Simulation summary

tetragonal ZrIr2Co (space group P4/mmm), -2.4% biaxial strain parallel to (100) by r2SCAN meta-GGA → density of states within about 0.2 eV of the Fermi level 0.788 states/eV per atom, mean Fermi velocity 4.243 10⁵ m/s, energy relative to the unstrained cell 24.00 meV/atom, mean in-plane stress, positive in tension -11.30 GPa
tetragonal MgCuSTe (space group P4/mmm), external pressure of 3 GPa by MS-B86bl → density of states within about 0.2 eV of the Fermi level 0.398 states/eV per atom, mean Fermi velocity 5.300 10⁵ m/s
tetragonal Ba2Ga3Al4Ge (space group P-4m2), +4.5% biaxial strain parallel to (001) by vdW-DF-cx → density of states within about 0.2 eV of the Fermi level 0.326 states/eV per atom
tetragonal LuCoGa5 (space group P4/mmm) by optB88-vdW → density of states within about 0.2 eV of the Fermi level 0.290 states/eV per atom
V4FeO4 (space group I4/m) by r2SCAN meta-GGA → density of states within about 0.2 eV of the Fermi level 0.275 states/eV per atom, spin polarisation near the Fermi level -15.37 %, largest spin moment on one atom 2.350 μB
Ta4Pt5Pd (space group P4/mmm) by DFT (PBEsol) → density of states within about 0.2 eV of the Fermi level 0.670 states/eV per atom, shear modulus (Hill average) 115.0 GPa, Young's modulus (Hill average) 300.7 GPa, elastic constant C11 458.0 GPa, elastic constant C12 127.3 GPa, elastic constant C13 186.6 GPa
cubic Sc2PdCu (space group Fm-3m) by r2SCAN meta-GGA → density of states within about 0.2 eV of the Fermi level 0.673 states/eV per atom, mean Fermi velocity 5.423 10⁵ m/s, shear modulus (Hill average) 39.28 GPa, Young's modulus (Hill average) 105.1 GPa, elastic constant C11 152.4 GPa, elastic constant C12 85.83 GPa
tetragonal LaCu2Ga2 (space group P4/nmm) by r2SCAN meta-GGA → density of states within about 0.2 eV of the Fermi level 0.576 states/eV per atom
Sr2Mg2AgAu3Zn2 (space group C2) by r2SCAN meta-GGA → density of states within about 0.2 eV of the Fermi level 0.427 states/eV per atom
NiAl3 (space group Pmmm), +1.6% biaxial strain in the (001) plane by SCAN → density of states within about 0.2 eV of the Fermi level 0.371 states/eV per atom, mean Fermi velocity 7.956 10⁵ m/s, mean in-plane stress, positive in tension 0.961 GPa
tetragonal Ba2ScSe4 (space group I4/mmm) by r²SCAN+rVV10 (remark: doubtful: the average over energy may be far from the value at the Fermi level itself, and can even change the other way) → density of states within about 0.2 eV of the Fermi level 1.028 states/eV per atom
SrMgLi2Ga2 (space group P-3m1) by OFR2 → density of states within about 0.2 eV of the Fermi level 0.458 states/eV per atom
orthorhombic Mg2Cd3AgCu2 (space group C222) by rSCAN → density of states within about 0.2 eV of the Fermi level 0.218 states/eV per atom
orthorhombic TiNbPtSi3 (space group Amm2) by vdW-DF3-opt1 → density of states within about 0.2 eV of the Fermi level 0.486 states/eV per atom
tetragonal TaNiGa2 (space group P4/mmm) by r2SCAN meta-GGA → density of states within about 0.2 eV of the Fermi level 0.488 states/eV per atom, shear modulus (Hill average) 81.80 GPa, Young's modulus (Hill average) 212.2 GPa, elastic constant C11 260.5 GPa, elastic constant C12 135.2 GPa, elastic constant C13 126.2 GPa
rhombohedral TcCuF6 (space group R-3), -0.75% biaxial strain parallel to (0001) by OFR2 (remark: doubtful: the average over energy may be far from the value at the Fermi level itself, and can even change the other way) → density of states within about 0.2 eV of the Fermi level 1.472 states/eV per atom